1. N on O's site in amorphous In-Ga oxide (In:Ga = 1:2), at an O site originally bonded to Ga at 1.90 Å, Ga at 1.90 Å, Ga at 1.97 Å, In at 2.54 Å: r2SCAN meta-GGA (remark: a learned potential made the glass; not checked against measurements, and a related check on crystals missed; a single hole may be bound too weakly; one site in one model) transition level ε(+1/0) measured down from the CBM 1.06 eV, transition level ε(0/−1) measured down from the CBM 1.54 eV, transition level ε(+1/0) measured from the VBM 0.92 eV, transition level ε(0/−1) measured from the VBM 0.44 eV
2. interstitial O in amorphous In-Zn-O with an In/Zn atomic ratio of 5/1, site relaxing to an O–O peroxide dimer in the 0 charge state, with neighbors Zn at 1.95 Å and In at 2.36 Å on one end, Zn at 2.12 Å and In at 2.15 Å on the other: HISS (remark: a learned potential made the glass; not checked against measurements, and a related check on crystals missed; a single hole may be bound too weakly; one site in one model) transition level ε(0/−1) measured down from the CBM -0.12 eV, transition level ε(−1/−2) measured down from the CBM 1.47 eV, transition level ε(0/−1) measured from the VBM 2.94 eV, transition level ε(−1/−2) measured from the VBM 1.34 eV
3. self-trapped-hole peroxide state (q = +2) in a-In-Ga-Zn-O with In:Ga:Zn = 2:1:1, on atoms near (within a few Å of) an O site of the highest valence state, which started with one Zn bond of 1.98 Å and In bonds of 2.15, 2.17 and 2.32 Å: DD-PBE0 (remark: a learned potential made the glass; not checked against measurements, and a related check on crystals missed; one site in one model) transition level ε(+2/0) measured down from the CBM 1.48 eV, transition level ε(+2/0) measured from the VBM 1.49 eV
4. a-InGaZnO$_4$ (cooled at 270 K/ps) with interstitial H, number of atoms: 168, sample index: 1: HSE06 (relaxed in HSE06) (remark: a learned potential made the glass; not checked against measurements; the RPA puts such levels lower in energy) (+1/-1) transition level below the conduction band minimum (most stable site for each charge state, hydride only for charge -1) -0.72 eV, E$_c$ − E(+1/-1), lowest-energy site for each charge state -0.55 eV
5. single N-for-O substitution in an amorphous oxide with cation composition In:Ga:Zn = 4:2:3, O site originally coordinated by Zn (1.90 Å) and two In (2.05 and 2.19 Å): HSE06 hybrid DFT (remark: a learned potential made the glass; not checked against measurements, and a related check on crystals missed; a single hole may be bound too weakly; one site in one model; may include the glass's own relaxation) transition level ε(+1/0) measured down from the CBM 0.42 eV, transition level ε(0/−1) measured down from the CBM 0.66 eV, transition level ε(+1/0) measured from the VBM 1.82 eV, transition level ε(0/−1) measured from the VBM 1.59 eV
6. N on O's site in amorphous In2O3, at an O site originally bonded to In at 2.12 Å, In at 2.15 Å, In at 2.17 Å, In at 2.47 Å: HISS (remark: a learned potential made the glass; not checked against measurements, and a related check on crystals missed; a single hole may be bound too weakly; one site in one model) transition level ε(0/−1) measured down from the CBM 0.74 eV, transition level ε(0/−1) measured from the VBM 2.22 eV
7. (O$_2$)_i in amorphous In–Ga–Zn–O (In:Ga:Zn = 3:1:1), at a void-edge site hosting molecular O$_2$ (S = 1) at q = 0, one O coordinated to In at 2.61 Å and the other to no metal: HSE06 hybrid DFT (remark: a learned potential made the glass; not checked against measurements, and a related check on crystals missed; one site in one model) transition level ε(0/−2) measured down from the CBM 0.12 eV, transition level ε(0/−1) measured down from the CBM 0.38 eV, transition level ε(−1/−2) measured down from the CBM -0.14 eV
8. O-site F in amorphous Ga-Zn mixed oxide ([Ga]:[Zn] = 5:1), at the oxygen site whose three bonds to gallium measured 1.85, 1.86 and 1.96 Å before defect formation: r2SCAN meta-GGA (remark: a learned potential made the glass; not checked against measurements; one site in one model; may include the glass's own relaxation) transition level ε(+1/−1) measured down from the CBM -0.44 eV
9. Ta-for-B substitution in a suspended h-BN monolayer: rev-vdW-DF2 (remark: the conduction band edge is a weakly bound state; such values missed their lab check) transition level ε(+2/+1) measured down from the CBM 6.07 eV, transition level ε(+1/0) measured down from the CBM 2.58 eV
10. single N-for-O substitution in an amorphous oxide with cation composition In:Ga:Zn = 1:1:2, site: O, original neighbors: Zn 1.94 Å, Zn 2.00 Å, In 2.12 Å, Ga 2.14 Å: HISS (remark: a learned potential made the glass; not checked against measurements, and a related check on crystals missed; one site in one model) transition level ε(+1/−1) measured down from the CBM 1.75 eV, transition level ε(+1/−1) measured from the VBM 1.72 eV
11. Cl on O's site in amorphous In-Ga oxide (In:Ga = 3:1), at an O site originally bonded to Ga at 1.84 Å, Ga at 1.88 Å, In at 2.18 Å: HSE06 hybrid DFT (remark: a learned potential made the glass; not checked against measurements; one site in one model; the ion has left its site, so it's more like an interstitial near a neutral vacancy) transition level ε(+1/−1) measured down from the CBM -0.74 eV
12. O-site N in amorphous In-Zn mixed oxide ([In]:[Zn] = 2:1), O site, d(O–Zn) = 1.96, 2.04 Å and d(O–In) = 2.13, 2.20 Å in the pristine structure: r2SCAN meta-GGA (remark: a learned potential made the glass; not checked against measurements, and a related check on crystals missed; a single hole may be bound too weakly; one site in one model) transition level ε(+1/0) measured down from the CBM 0.72 eV, transition level ε(0/−1) measured down from the CBM 0.31 eV, transition level ε(+1/0) measured from the VBM 0.22 eV, transition level ε(0/−1) measured from the VBM 0.63 eV
13. O-site N in amorphous In-Zn mixed oxide ([In]:[Zn] = 1:3), on the site of a host O formerly bound to Zn (1.92 Å), Zn (1.96 Å), Zn (1.99 Å) and Zn (2.02 Å): DD-PBE0 (remark: a learned potential made the glass; not checked against measurements, and a related check on crystals missed; one site in one model) transition level ε(+1/−1) measured down from the CBM 0.50 eV, transition level ε(+1/−1) measured from the VBM 2.28 eV
14. interstitial O in amorphous In-Ga-O with an In/Ga atomic ratio of 2/1, at a site where it rests at charge 0 as a peroxide ion, with O bonded to Ga at 2.03 Å, In at 2.17 Å, In at 2.58 Å, and O bonded to Ga at 2.13 Å, In at 2.23 Å: HSE06 (relaxed in HSE06) (remark: a learned potential made the glass; not checked against measurements, and a related check on crystals missed; one site in one model) transition level ε(0/−1) measured down from the CBM -0.22 eV, transition level ε(−1/−2) measured down from the CBM 1.22 eV, transition level ε(0/−2) measured from the VBM 2.05 eV, transition level ε(0/−1) measured from the VBM 2.77 eV, transition level ε(−1/−2) measured from the VBM 1.33 eV
15. oxygen interstitial (O_i) in a-In-Ga-Zn-O with In:Ga:Zn = 5:1:6, at a site where it rests at charge 0 as a peroxide ion, with O bonded to Zn at 2.15 Å, In at 2.26 Å, Zn at 2.45 Å, and O bonded to Zn at 2.01 Å, In at 2.23 Å, Ga at 2.32 Å: HSE06 (relaxed in HSE06) (remark: a learned potential made the glass; not checked against measurements, and a related check on crystals missed; the RPA puts such levels lower in energy; one site in one model) transition level ε(0/−2) measured down from the CBM 0.45 eV
16. single Cl-for-O substitution in an amorphous oxide with cation composition In:Ga:Zn = 1:4:1, at the oxygen site whose three bonds to gallium measured 1.88, 1.89 and 2.00 Å before defect formation: HSE06 (relaxed in HSE06) (remark: a learned potential made the glass; not checked against measurements; one site in one model; may include the glass's own relaxation; the ion has left its site, so it's more like an interstitial near a neutral vacancy; includes a lasting rearrangement of the glass) transition level ε(+1/−1) measured down from the CBM -0.18 eV
17. interstitial H in amorphous In-Ga-O with an In/Ga atomic ratio of 1/1, number of atoms: 180, sample index: 8: DD-PBE0 (remark: a learned potential made the glass; not checked against measurements) (+1/-1) transition level below the conduction band minimum (most stable site for each charge state, hydride only for charge -1) -0.72 eV, E$_c$ − E(+1/-1), lowest-energy site for each charge state -0.61 eV
18. Cl on O's site in amorphous In-Ga-Zn oxide (In:Ga:Zn = 2:1:2), at an O site originally bonded to Zn at 2.03 Å, Zn at 2.08 Å, In at 2.11 Å, In at 2.25 Å: r2SCAN meta-GGA (remark: a learned potential made the glass; not checked against measurements; one site in one model; includes a lasting rearrangement of the glass; in a larger cell the conduction band may take its electrons) transition level ε(+1/−1) measured down from the CBM -0.99 eV
19. O-site N in amorphous Ga-Zn mixed oxide ([Ga]:[Zn] = 1:1), in place of an O atom that had two Ga neighbors at 1.80 and 1.83 Å and one Zn neighbor at 1.95 Å: HSE06 hybrid DFT (remark: a learned potential made the glass; not checked against measurements, and a related check on crystals missed; the RPA puts such levels lower in energy; one site in one model) transition level ε(+1/−1) measured down from the CBM 1.09 eV
20. O-site N in amorphous Ga-Zn mixed oxide ([Ga]:[Zn] = 1:5), in place of an O atom that had two Zn neighbors at 1.88 and 1.90 Å and one Ga neighbor at 1.98 Å: HISS (remark: a learned potential made the glass; not checked against measurements, and a related check on crystals missed; a single hole may be bound too weakly; one site in one model; includes a lasting rearrangement of the glass) transition level ε(+1/0) measured down from the CBM 0.91 eV, transition level ε(0/−1) measured down from the CBM 0.88 eV, transition level ε(+1/0) measured from the VBM 2.55 eV, transition level ε(0/−1) measured from the VBM 2.58 eV
21. single N-for-O substitution in an amorphous oxide with cation composition In:Ga:Zn = 3:2:1, O site, defect-free cell: d(O–Ga) = 1.91 Å, d(O–In) = 2.17, 2.21 Å, d(O–Zn) = 2.24 Å: r2SCAN meta-GGA (remark: a learned potential made the glass; not checked against measurements, and a related check on crystals missed; the RPA puts such levels lower in energy; one site in one model) transition level ε(+1/−1) measured down from the CBM 0.74 eV
22. oxygen interstitial (O_i) in a-In-Ga-Zn-O with In:Ga:Zn = 1:3:2, at a site where it rests at charge 0 as a peroxide ion, with O bonded to Zn at 1.98 Å, Zn at 2.07 Å, and O bonded to Ga at 1.85 Å, Ga at 2.13 Å: HISS (remark: a learned potential made the glass; not checked against measurements, and a related check on crystals missed; a single hole may be bound too weakly; one site in one model; includes a lasting rearrangement of the glass) transition level ε(0/−1) measured down from the CBM 1.19 eV, transition level ε(−1/−2) measured down from the CBM 1.96 eV, transition level ε(0/−1) measured from the VBM 2.68 eV, transition level ε(−1/−2) measured from the VBM 1.91 eV
23. single N-for-O substitution in an amorphous oxide with cation composition In:Ga:Zn = 2:3:1, in place of an O atom that had two Ga neighbors at 1.84 and 1.85 Å and one In neighbor at 2.16 Å: HISS (remark: a learned potential made the glass; not checked against measurements, and a related check on crystals missed; a single hole may be bound too weakly; one site in one model) transition level ε(+1/0) measured down from the CBM 2.49 eV, transition level ε(0/−1) measured down from the CBM 1.18 eV, transition level ε(+1/0) measured from the VBM 1.21 eV, transition level ε(0/−1) measured from the VBM 2.53 eV
24. O interstitial in amorphous Ga$_2$O$_3$, where at net charge 0 the defect is a peroxide dumbbell, its two O ends bound to Ga at 2.07/2.08 Å and 1.92/1.96 Å respectively: HSE06 hybrid DFT (remark: a learned potential made the glass; not checked against measurements, and a related check on crystals missed; a single hole may be bound too weakly; one site in one model) transition level ε(0/−1) measured down from the CBM 1.10 eV, transition level ε(−1/−2) measured down from the CBM 1.86 eV, transition level ε(0/−1) measured from the VBM 2.34 eV, transition level ε(−1/−2) measured from the VBM 1.58 eV